According to r²SCAN, C on O's site with added H near the interface of amorphous Al2O3 on β-Ga2O3(-201) (0.8 Å into β-Ga2O3 from interface 1) (remark: one site in one model; shallow levels aren't counted; the passivant doesn't stay bonded at the defect; the defect moves or rebonds away from this site; includes a wider rearrangement of the stack) has a most stable charge state q with Fermi level at the valence-band maximum of β-Ga2O3 of 7 e and a stable charge state q for EF at conduction-band minimum of β-Ga2O3 of -1 e.